Computed values

Q: What does DFT-r2SCAN give for ThFe2Al10 (Cmcm)?
A: The mean Bader charge (Th) is 1.37 e, the mean Bader charge (Fe) is -2.96 e and the mean Bader charge (Al) is 0.46 e.

Q: What does r²SCAN+rVV10 give for rhombohedral RbTlAl2Br8 (R-3)?
A: The electrons per atom (filled shells, Rb 4p) is 6.0, the band centre from the valence band top (filled shells, Rb 4p) is -9.34 eV, the electrons per atom (filled shells, Tl 6s) is 2.0, the band centre from the valence band top (filled shells, Tl 6s) is -3.08 eV, the electrons per atom (filled shells, Tl 6p) is 0.7 and the electrons per atom (filled shells, Al 3p) is 1.6.

Q: What does DFT-r2SCAN give for rhombohedral Mn3FeS6 (R-3)?
A: The formation energy is -0.80 eV/atom.

Q: What does DFT-r2SCAN give for tetragonal MoRh2Zn (P4/mmm)?
A: The absorption of a small sphere in water (400 to 700 nm) is 10 μm²/μm³ and the absorption of a small sphere in water (700 to 1350 nm) is 3.9 μm²/μm³.